Calculated properties

Calculations on a Zn atom (neighbours O at 1.88, 1.91, 2.08 and 2.39 Å; nearest metal Zn at 3.08 Å; 2.67 Å from the defect) at interstitial H (charge +1; as a hydroxyl; nearest metals Zn at 2.6 Å, Ga at 2.6 Å, Zn at 2.7 Å, In at 2.8 Å and In at 3.2 Å) in a-InGaZnO₄ (cooling rate 3 K/ps) with HSE06 ΔSCF on r²SCAN geometries (remark: not checked against measurements; a learned potential made the glass; includes a lasting rearrangement of the glass; without the cell's charged background, about 0.2 eV higher per unit of positive charge) yield a Zn 2p chemical shift in binding energy, referenced to the average of all Zn sites in the defect-free film of 0.73 eV. With HSE06 ΔSCF on r²SCAN geometries, we obtain for a Zn atom (neighbours O at 1.83, 1.84 and 2.00 Å; nearest metal Zn at 2.94 Å; 2.37 Å from the defect) at an O vacancy (charge +2; the missing O was bonded to 4 Zn; nearest metals Zn at 2.4 Å, Zn at 2.5 Å, Zn at 2.6 Å, Zn at 2.6 Å and Zn at 3.3 Å) in amorphous In-Zn oxide (In:Zn = 1:3) (remark: not checked against measurements; a learned potential made the glass; includes a lasting rearrangement of the glass; without the cell's charged background, about 0.2 eV higher per unit of positive charge) a Zn 2p chemical shift in binding energy, referenced to the average of all Zn sites in the defect-free film of 0.55 eV. Calculations on a random atom in amorphous In-Ga-Zn-O (In:Ga:Zn = 2:1:2) (defect-free) with HSE06 ΔSCF on r²SCAN geometries (remark: not checked against measurements; a learned potential made the glass) yield a Zn 2p chemical shift with respect to the average Zn 2p binding energy in the defect-free film, lowest of 8 sites of -0.22 eV, a maximum ΔEB(Zn 2p) over 8 sites, referenced to the mean for Zn in the defect-free film of 0.40 eV, a 1σ of the Zn 2p CLS (N = 8 sites) of 0.21 eV, a ΔEB(Zn 2p) relative to the Zn average in the defect-free film (mean of the 5 sites coordinated to 4 O) of 0.02 eV and a ΔEB(Zn 2p) relative to the Zn average in the defect-free film (mean of the 3 sites coordinated to 5 O) of 0.03 eV.